First-principles data

PBEsol run on CuSc3O6 (P-1, triclinic), +3% biaxial strain in the (010) plane, other dimensions held (remark: doubtful) finished: mean high-frequency relative permittivity = 7.206, static refractive index n(0) averaged over directions = 2.684
r2SCAN+D3(BJ)-ATM run on CdSe (cadmium selenide) (P42/mnm, tetragonal) (remark: doubtful) finished: mean high-frequency relative permittivity = 6.061, static refractive index n(0) averaged over directions = 2.462; vs experimental value: CdSe (P63mc): electronic permittivity = 5.8 (optical dielectric constant); CdSe (phase not stated): refractive index = 2.45 (over 1-8 um)
PBEsol run on Sc4Se5S (Pm, monoclinic) (remark: doubtful) finished: mean high-frequency relative permittivity = 9.344, static refractive index n(0) averaged over directions = 3.057
r²SCAN run on RbKAsOF5 (Imm2, orthorhombic) finished: mean high-frequency relative permittivity = 2.037, static refractive index n(0) averaged over directions = 1.427
PBEsol run on Sr6AsP3 (Cm, monoclinic) (remark: doubtful) finished: mean high-frequency relative permittivity = 8.348, static refractive index n(0) averaged over directions = 2.889
r²SCAN run on TiLuNO2 (I212121, orthorhombic) finished: mean high-frequency relative permittivity = 7.131, static refractive index n(0) averaged over directions = 2.671
AM05 run on wurtzite-derived Mg2SbN3 finished: mean high-frequency relative permittivity = 5.429, static refractive index n(0) averaged over directions = 2.330
r²SCAN run on AlGaMgS2Te2 (P1, triclinic) finished: mean high-frequency relative permittivity = 5.812, static refractive index n(0) averaged over directions = 2.411